Calculations on Bi2 S2 Se1 Sn1 (space group Immm) with SCAN (remark: doubtful: it includes the strain energy of another functional's geometry) yield a formation energy per atom of -0.1 eV/atom.
Calculations on Co3 Ge1 Si2 Ti3 (space group P-6) with GGA-PBEsol yield a formation energy per atom of -0.8 eV/atom.
Calculations on Al1 Ga1 S3 (space group R3c) with PET-OMat-S (machine-learned potential) yield a formation energy per atom of -0.7 eV/atom.
With rev-vdW-DF2, we obtain for ZrHfBrCl5 (space group Cm) a formation energy per atom of -1.9 eV/atom.
With LDA, we obtain for a 2D form of ordered Sn0.75Si0.25S2 (space group C2/m) (1 ML) (remark: doubtful: it includes the strain energy of another functional's geometry) a formation energy per atom of -0.5 eV/atom.
Calculations on Al1 Cu2 In1 O8 Sn2 (space group C2/m) with SevenNet-0 (machine-learned potential) yield a formation energy per atom of -1.4 eV/atom.
With PW91, we obtain for ordered Cd0.8Hg0.2Te (space group R3m) (remark: doubtful: it includes the strain energy of another functional's geometry) a formation energy per atom of -0.4 eV/atom.
With GGA-PBE, we obtain for Cd2 Cs2 Se1 Te5 Y2 (space group Amm2) a formation energy per atom of -1.1 eV/atom.
Calculations on Fe1 Mn1 Ni2 (space group I-4m2) with LDA yield a formation energy per atom of 0.0 eV/atom.
Calculations on ordered Hf0.5Ti0.5S2 (space group P2_12_12) with GGA-PBE yield a formation energy per atom of -1.3 eV/atom.
Calculations on Ge8 Pb2 Si3 Sn1 (space group Cm) with r²SCAN (remark: doubtful: it includes the strain energy of another functional's geometry) yield a formation energy per atom of 0.2 eV/atom.
With GGA-PBE, we obtain for MgLuLi2 (space group Fm-3m) a formation energy per atom of 0.1 eV/atom.
Calculations on Ga3Al3AsP5 (space group Cm) with revPBE+D3(BJ) (remark: doubtful: it includes the strain energy of another functional's geometry) yield a formation energy per atom of -0.4 eV/atom.
Calculations on Al1 N8 Sc6 Y1 (space group Fm-3m) with PET-MAD-S 1.6 (machine-learned potential) yield a formation energy per atom of -2.0 eV/atom.
Calculations on GaAl7As4Sb4 (space group Cm) with WC (remark: doubtful: it includes the strain energy of another functional's geometry) yield a formation energy per atom of -0.3 eV/atom.
Calculations on ordered Ta0.5Nb0.5C (space group R-3m) with GGA-PBE yield a formation energy per atom of -0.6 eV/atom.